Simulation summary

1. argutite (germanium oxide), Cu_Ge defect, charge +1, spin 2, about C2v symmetry, nucleus: Ge with 6 O at 1.82 to 1.98 Å, 2.94 Å from the atom with the most spin, mean of 2 alike: HSE06 CQ(⁷³Ge) 22.8 MHz, asymmetry of the EFG tensor 0.12, Voronoi atomic spin population ρ -0.009 electrons, s-orbital spin population in the atom's PAW sphere -0.004 electrons, Np↑ − Np↓ in the atom's PAW sphere -0.008 electrons, atomic d spin population ρd (PAW sphere) -0.001 electrons